Within r2SCAN meta-GGA, Pt$_{6}$ZnGa (P4/mmm) is found to have a reflectance at 450 nm of 64 %, a reflectance at 550 nm of 62 %, a reflectance at 633 nm of 58 % and a reflectance at 650 nm of 57 %.